Calculated properties

Calculations on tetragonal Tl₂BaLa₂O₇ (thallium barium lanthanum oxide) in P4₂/mnm with r2SCAN meta-GGA yield a ρ of 7.91 g/cm^3, a formation energy with respect to competing phases of 47 meV/atom and a cohesive energy of 5.14 eV/atom.